Calculations on TaVTe$_{4}$Se$_{4}$ (space group No. 3) with PBE yield a N(E) within ~0.4 eV of E$_{F}$ of 0.339 states/eV per atom, an electron spin polarization in an energy window around E$_{F}$ of 5.78 %, a highest spin magnetic moment among all atomic sites of 0.493 μB and a mixing enthalpy with respect to P422 TaVTe$_{8}$ and P422 TaVSe$_{8}$ of -7.841 meV/atom.
Calculations on Si substituting for C (next to 2 Mo and 4 W) in WMoC (space group I-4m2) (1 in 10) with PBEsol yield a N(E) within ~0.4 eV of E$_{F}$ of 0.447 states/eV per atom.
Calculations on ordered BeGeAs$_{1.5}$P$_{0.5}$ (space group No. 6) with PBE yield a N(E) within ~0.4 eV of E$_{F}$ of 0.058 states/eV per atom and a mixing enthalpy with respect to R3m BeGeAs$_{2}$ and R3m BeGeP$_{2}$ of 0.350 meV/atom.
With LDA, we obtain for the tin arsenide Sn$_{4}$As$_{3}$ (space group No. 166) a N(E) within ~0.4 eV of E$_{F}$ of 0.306 states/eV per atom.
Calculations on a neutral C-site vacancy (next to 4 Nb) in NbSiC$_{2}$ (space group No. 156) (supercell of 32 atoms) with LDA yield a N(E) within ~0.4 eV of E$_{F}$ of 0.264 states/eV per atom.
Calculations on the hafnium tungsten aluminum carbide Hf$_{2}$W$_{2}$AlC$_{3}$ (space group No. 164) with r2SCAN yield a N(E) within ~0.4 eV of E$_{F}$ of 0.308 states/eV per atom.
With PBE+D3(BJ), we obtain for TiPt$_{2}$S$_{2}$Se$_{4}$ (space group No. 156) a N(E) within ~0.4 eV of E$_{F}$ of 0.297 states/eV per atom.
Calculations on Ga$_{3}$AlN$_{3}$P (space group No. 156) with LAK yield a N(E) within ~0.4 eV of E$_{F}$ of 0.046 states/eV per atom.
With PBEsol, we obtain for a neutral Se-site vacancy (site 2 of 5) in ordered Hf$_{0.2}$Zr$_{0.8}$Se$_{2}$ (space group No. 166) (supercell of 45 atoms) a N(E) within ~0.4 eV of E$_{F}$ of 0.370 states/eV per atom.
With optB86b-vdW, we obtain for ordered W$_{0.5}$Mo$_{0.5}$OS (space group No. 187) a N(E) within ~0.4 eV of E$_{F}$ of 0.155 states/eV per atom.
Calculations on In at the Li position in LiFeAs (lithium iron arsenide) (space group No. 129) (1/8 substitution) with PBEsol yield a N(E) within ~0.4 eV of E$_{F}$ of 0.613 states/eV per atom, a net magnetic moment of the simulation cell (spin only) of 0.020 μB and a highest spin magnetic moment among all atomic sites of 0.003 μB.
With PBEsol, we obtain for ordered Ta$_{0.25}$Nb$_{0.75}$N (space group No. 187) a N(E) within ~0.4 eV of E$_{F}$ of 0.199 states/eV per atom.
Calculations on intermetallic CoPd (space group No. 166) with PBE yield a N(E) within ~0.4 eV of E$_{F}$ of 1.138 states/eV per atom, an electron spin polarization in an energy window around E$_{F}$ of -71.40 % and a highest spin magnetic moment among all atomic sites of 1.919 μB. In experiments on CoPd (phase not stated), the ordered moment is 1.97 μB (for Co, neutron diffraction).
Calculations on Ge at the Si position in cobalt nickel silicide Co$_{3}$NiSi$_{8}$ (space group No. 221) (1/16 substitution) with revPBE yield a N(E) within ~0.4 eV of E$_{F}$ of 0.276 states/eV per atom.
Calculations on a neutral Sn-site vacancy (site 2 of 2) in intermetallic EuSn$_{3}$ (space group No. 123) (supercell of 32 atoms) with r2SCAN yield a N(E) within ~0.4 eV of E$_{F}$ of 0.850 states/eV per atom, an electron spin polarization in an energy window around E$_{F}$ of 9.04 %, a net magnetic moment of the simulation cell (spin only) of 0.262 μB and a highest spin magnetic moment among all atomic sites of 6.811 μB.
Calculations on GaBi (gallium bismide) (space group No. 129) with PBEsol yield a N(E) within ~0.4 eV of E$_{F}$ of 0.345 states/eV per atom.
Calculations on C at the N position in CaN$_{2}$ (calcium pernitride) (space group No. 139) (1/16 substitution) with PBEsol yield a N(E) within ~0.4 eV of E$_{F}$ of 0.426 states/eV per atom.
Calculations on C at the N position (site 2 of 2) in tantalum niobium nitride TaNbN (space group No. 8) (with 16.7% carbon) with LDA (remark: doubtful: the average over energy may be far from the value at the Fermi level itself, and can even change the other way) yield a N(E) within ~0.4 eV of E$_{F}$ of 0.358 states/eV per atom.
With r2SCAN, we obtain for a neutral N vacancy in TiTaCN (space group R3m) (28-atom cell) a N(E) within ~0.4 eV of E$_{F}$ of 0.353 states/eV per atom.
With PBEsol, we obtain for intermetallic Na$_{9}$CdAg$_{17}$ (space group No. 189) a N(E) within ~0.4 eV of E$_{F}$ of 0.266 states/eV per atom.
With AM05, we obtain for intermetallic CoPt$_{2}$CuAl$_{8}$ (space group No. 65) a N(E) within ~0.4 eV of E$_{F}$ of 0.451 states/eV per atom.
With r2SCAN, we obtain for Ru2CoCuAl8 (space group P4/mmm) a N(E) within ~0.4 eV of E$_{F}$ of 0.325 states/eV per atom.
Calculations on the hafnium zirconium tantalum nitride Hf$_{2}$ZrTa$_{3}$N$_{6}$ (space group No. 156) with WC yield a N(E) within ~0.4 eV of E$_{F}$ of 0.295 states/eV per atom.
With r2SCAN, we obtain for the titanium tantalum carbide TiTa$_{3}$C$_{4}$ (space group No. 47) a N(E) within ~0.4 eV of E$_{F}$ of 0.291 states/eV per atom.
With PBE, we obtain for ordered Ta$_{0.25}$Nb$_{0.75}$O$_{2}$ (space group No. 65) a N(E) within ~0.4 eV of E$_{F}$ of 0.467 states/eV per atom.
With AM05, we obtain for P at the Ge position (site 2 of 2) in SnSi$_{4}$C$_{3}$Ge$_{2}$ (space group No. 8) (1/6 substitution) a N(E) within ~0.4 eV of E$_{F}$ of 0.183 states/eV per atom.
Calculations on Ta6CN2 (space group P-31m) with WC yield a N(E) within ~0.4 eV of E$_{F}$ of 0.325 states/eV per atom.
Calculations on WC-type NbN (space group P-6m2) (under +1.5% of biaxial strain in the (0001) plane) with PBE yield a N(E) within ~0.4 eV of E$_{F}$ of 0.139 states/eV per atom.
With LAK, we obtain for Sn at the Si position (site 2 of 2) in tantalum titanium silicide TaTi$_{3}$Si$_{4}$ (space group No. 47) (with 12.5% tin) a N(E) within ~0.4 eV of E$_{F}$ of 0.518 states/eV per atom.
Calculations on a neutral In-site vacancy (10-fold site) in intermetallic KCo$_{2}$In$_{9}$ (space group No. 191) (supercell of 24 atoms) with r2SCAN yield a N(E) within ~0.4 eV of E$_{F}$ of 0.457 states/eV per atom.
Calculations on a neutral H interstitial in Ti2HfCN2 (space group I4/mmm) (30-atom cell) with SCAN yield a N(E) within ~0.4 eV of E$_{F}$ of 0.341 states/eV per atom.
Calculations on the platinum nickel silicide PtNiSi$_{2}$ (space group No. 99) with optB88-vdW yield a N(E) within ~0.4 eV of E$_{F}$ of 0.258 states/eV per atom.